Formula  Space group  System  Theory  Remark  Result
rhombohedral InSe  -  Znᵢ center  HSE06 hybrid DFT  -  distance from the Zn atom to its nearest neighbour, Se (charge +2) 2.39 Å; distance from the Zn atom to its nearest neighbour, Se (charge +1) 2.68 Å; distance from the Zn atom to its nearest neighbour, Se (charge 0) 2.63 Å
cristobalite-like GeSe2  I-42d  interstitial Zn  DD-RSH-CAM  this charge state isn't settled  distance from the Zn atom to its nearest neighbour, Se (charge +2) 2.52 Å; distance from the Zn atom to its nearest neighbour, Se (charge 0) 2.46 Å
alpha-GeSe  -  Zn_Ge center  r²SCAN+rVV10  -  distance from the Zn atom to its nearest neighbour, Se (charge 0) 2.35 Å; displacement of the Zn atom from the lattice site (charge 0) 0.85 Å; distance from the Zn atom to its nearest neighbour, Se (charge -2) 2.60 Å; displacement of the Zn atom from the lattice site (charge -2) 0.44 Å
hexagonal CdSe  -  Znᵢ center  HSE06 hybrid DFT  the guest may have taken a host atom's site  distance from the Zn atom to its nearest neighbour, Se (charge +2) 2.40 Å